[r2SCAN+rVV10] tetragonal LaNb₂Si₂C (space group P4/mmm): ν_NQR of the highest-frequency ⁹³Nb line = 23.30 MHz
[r2SCAN+rVV10] Nb2InC MAX phase (space group P63/mmc): ν_NQR of the highest-frequency ⁹³Nb line = 5.19 MHz